Computed values

Formula & Space group & System & Functional & Result \\
\hline
HfCu4Zn4 & I4/mmm & (100) surface, 16.8 Å film & r2SCAN & DOS near EF (about ±0.2 eV) 0.341 states/eV per atom \\
tetragonal C3Hf2Zr(110) slab & I4/mmm & 9.3-Å-thick slab & rMS-RPBEl & DOS near EF (about ±0.2 eV) 0.155 states/eV per atom \\
Hf3GaN & Cmcm & - & PBEsol & DOS near EF (about ±0.2 eV) 0.469 states/eV per atom; Voigt–Reuss–Hill shear modulus 103.2 GPa; Hill-averaged Young's modulus 257.4 GPa; Poisson's ratio νH in the Hill approximation 0.247; polycrystalline longitudinal elastic wave velocity vl 4.896 km s⁻¹; aggregate shear-wave velocity VS 2.837 km s⁻¹ \\
hexagonal GaSnTi4(11-20) slab & P-6m2 & 6.9-Å-thick slab & PBEsol & DOS near EF (about ±0.2 eV) 1.234 states/eV per atom \\